PBE0-D3(BJ) predicts that the gas-phase reaction W(PF3)6 → W(PF3)5 + PF3 has a W-P distance to the leaving ligand in the reactant of 2.346 Å, a total Wiberg-Mayer bond order to the leaving ligand of 0.74, a relaxed force constant of the bond that breaks of 206 N/m, a Bader charge on the leaving ligand in the reactant of -0.12 e and an electronic dissociation energy to unrelaxed fragments of 242 kJ/mol.